Simulation summary

| Compound | Case | Method | Remark | Result |
|---|---|---|---|---|
| Si | complex formed by Zn on a lattice site and Sb on a lattice site (Zn_Si–Sb_Si), charge 0, spin 1/2, about Cs symmetry, nucleus: Si with 1 Zn at 2.32 Å and 3 Si at 2.33 to 2.34 Å, 4.01 Å from the atom with the most spin | HSE06 | probably depends on the cell's size | net spin on the atom (in its Voronoi cell) 0.005 electrons; net s spin on the atom (in its PAW sphere) -0.001 electrons; net p spin on the atom (in its PAW sphere) 0.001 electrons; net d spin on the atom (in its PAW sphere) 0.002 electrons |
| 4H-SiC | complex formed by H in an interstitial position and O replacing C (H_i–O_C), 4H polytype, charge 0, spin 1/2, on the quasi-cubic site of C, about C1 symmetry, nucleus: Si with 1 H at 1.55 Å and 3 C at 1.86 to 1.90 Å, 3.29 Å from the atom with the most spin | r2SCAN on HSE06 geometries | this charge is never the stable one | net spin on the atom (in its Voronoi cell) 0.119 electrons |